| formula | case | theory | remark | result |
|---|---|---|---|---|
| methylated a-SiO2 (SiOCH model) with 2.8 Si-CH3 and 1.4 OH per nm² | reaction O-H* + Ru(EtCp)(dmpd) → O-Ru(EtCp)* + Hdmpd (Ru(EtCp)(dmpd) = (2,4-dimethylpentadienyl)(ethylcyclopentadienyl)ruthenium) at a full inhibitor layer of bis(dimethylamino)dimethylsilane (bound by SiMe2(NMe2)2 + H* → SiC4H12N* + C2H7N; 0.7 per nm²), in-plane cell area 1.45 nm² | optB88-vdW//r2SCAN+rVV10 | not checked against measurements; a spectator ligand has slipped on or left its metal; one patch of a glass that a learned potential made; the slab may have a lower form; the top may be a constrained point on the way into the layer | transition-state energy referenced to the reactants at infinite separation 0.68 eV; TS energy on the inhibited surface relative to that on the uninhibited surface, each at its best site 0.56 eV |
| OH-terminated amorphous Al2O3 (7.2 OH nm⁻²) | reaction O-H* + MoCl5 → O-MoCl4* + HCl at a full inhibitor layer of trimethoxy(phenyl)silane (bound by SiPh(OMe)3 + H* → SiC8H11O2* + CH4O; 1.8 per nm²), less one molecule per cell,, in-plane cell area 1.11 nm² | r2SCAN+rVV10 | not checked against measurements; one patch of a glass that a learned potential made; the slab has a lower form | transition-state energy referenced to the reactants at infinite separation -1.02 eV; activation barrier relative to the adsorbed state 0.65 eV; TS energy on the inhibited surface relative to that on the uninhibited surface, each at its best site 0.29 eV; adsorbed-product state energy with respect to the isolated reactants -1.82 eV; energy of the separated products relative to the separated reactants -1.50 eV |
| pristine (100) surface of TiN | reaction [C7H8N]* + MoCl5 → Cl* + [C7H8N]MoCl4* at a full inhibitor layer of p-toluidine (bound by toluidine → C7H8N* + ½ H2; 5.6 per nm²), less one molecule per cell,, in-plane cell area 1.78 nm² | rev-vdW-DF2//r2SCAN+rVV10 | not checked against measurements; the top may be a constrained point on the way into the layer; the top of the way in, as none of the reaction's own was located | transition-state energy referenced to the reactants at infinite separation 1.12 eV |
| bare Ru(0001) | reaction Al(iBu)3 → C12H26Al* + H* (by C-H scission; Al(iBu)3 = triisobutylaluminium) at a full inhibitor layer of butanethiol (bound by BuSH → C4H9S* + ½ H2; 5.7 per nm²), less one molecule per cell,, 1.57 nm² cell | optB88-vdW//r2SCAN+rVV10 | not checked against measurements; an unconfirmed saddle | transition-state energy referenced to the reactants at infinite separation -0.06 eV; activation barrier relative to the adsorbed state 1.10 eV; TS energy on the inhibited surface relative to that on the uninhibited surface, each at its best site 2.00 eV |
| clean Cu(100) | reaction MoCl5 → MoCl4* + Cl* at a full inhibitor layer of (dimethylamino)trimethylsilane (bound by SiMe3(NMe2) → SiC5H14N* + ½ H2; 2.0 per nm²), less one molecule per cell,, in-plane cell area 1.01 nm² | r2SCAN+rVV10 | not checked against measurements | transition-state energy referenced to the reactants at infinite separation -4.31 eV; activation barrier relative to the adsorbed state 0.42 eV; TS energy on the inhibited surface relative to that on the uninhibited surface, each at its best site -0.11 eV; adsorbed-product state energy with respect to the isolated reactants -4.52 eV |
| clean W(110) | reaction [C4H9S]* + Hf(OiPr)4 → OiPr* + [C4H9S]Hf(OiPr)3 (Hf(OiPr)4 = tetraisopropoxohafnium) at a full inhibitor layer of butanethiol (bound by BuSH → C4H9S* + ½ H2; 6.1 per nm²), less one molecule per cell,, in-plane cell area 1.48 nm² | r2SCAN+rVV10 | not checked against measurements; from a constrained structure, not a true saddle; the reference layer relaxed to a lower form | transition-state energy referenced to the reactants at infinite separation 6.02 eV; activation barrier relative to the adsorbed state 6.77 eV |
| OH-terminated amorphous HfO2 (6.7 OH nm⁻²) | reaction O-[C2H6ClSi]* + HfCl4 → O-HfCl3* + [C2H6ClSi]Cl at a full inhibitor layer of dichlorodimethylsilane (bound by SiMe2Cl2 + H* → SiC2H6Cl* + HCl; 3.3 per nm²), in-plane cell area 1.19 nm² | optB88-vdW//r2SCAN+rVV10 | not checked against measurements; from a constrained structure, not a true saddle; one patch of a glass that a learned potential made | transition-state energy referenced to the reactants at infinite separation 1.51 eV; activation barrier relative to the adsorbed state 2.34 eV |
| (2×1) oxygen-covered Mo(110) surface (½ ML in threefold sites) | reaction MoCl5 → MoCl4* + Cl* at a full inhibitor layer of butanethiol (bound by BuSH → C4H9S* + ½ H2; 5.0 per nm²), in-plane cell area 1.82 nm² | rev-vdW-DF2//r2SCAN+rVV10 | not checked against measurements; from a constrained structure, not a true saddle | transition-state energy referenced to the reactants at infinite separation 1.37 eV |